At the DFT-PBEsol level, self-diffusion along the Σ9 (114) symmetric [1-10] tilt boundary of an fcc Rh bicrystal (remark: the same calculation in r2SCAN missed its lab check) shows a Rh vacancy migration energy along [1-10] of 0.98 eV, a Rh vacancy migration energy along [22-1] of 1.42 eV, an Em^SIA along [1-10] for Rh of 0.09 eV and an Em^SIA along [22-1] for Rh of 0.39 eV.